Simulation summary

When an O atom (bonded to 1 In, 2 Ga and 1 Zn; 3.82 Å from the defect) at interstitial H (charge -1; as H on metal; nearest metals Zn at 1.7 Å, In at 1.8 Å, Ga at 2.5 Å, Zn at 3.3 Å and Zn at 3.3 Å) in a-InGaZnO₄ (cooling rate 270 K/ps) is calculated with r²SCAN (remark: not checked against measurements; a learned potential made the glass; usually not the lowest form at this charge; without the cell's charged background, about 0.2 eV higher per unit of positive charge; with the core hole its sign may differ), the O 1s BE shift (initial state only) vs. mean O BE of the defect-free film is 0.51 eV and the defect-induced initial-state shift in the O 1s binding energy of the same atom is 0.22 eV.